Calculated properties

Within r²SCAN ΔSCF on r²SCAN+rVV10 geometries, a surface Ru atom (bonded to 9 Ru, and to O of the adsorbate; level with the adsorbate-free surface's top heavy atom; one of 2 alike) beside intact adsorbed acetylacetone (enol) on bare Ru(0001) slab (adsorbed at an areal density of 0.99/nm²) (remark: its lab check passed, but had no case like this) is found to have a Ru 3d5/2 core-level binding energy relative to EF (calibrated against one experimental peak) of 279.81 eV, a ruthenium 3d5/2 core-electron binding energy shift (ΔCEBE) from the same level in the substrate of -0.19 eV, a Ru 3d5/2 CLS in the initial-state approximation, relative to the substrate peak of -0.14 eV and a relaxation contribution to the Ru 3d5/2 chemical shift with respect to the substrate peak of -0.05 eV.

A surface Ru atom (bonded to 8 Al and 6 Ru; 2.1 Å below the surface's top heavy atom; one of 8 alike) of bare RuAl(110) was studied in RPBE ΔSCF on r²SCAN+rVV10 geometries (remark: its lab check passed, but had no case like this; its calibration, in a metal, may not carry over), where its Ru 3d5/2 core-level binding energy relative to EF (calibrated against one experimental peak) equals 278.84 eV.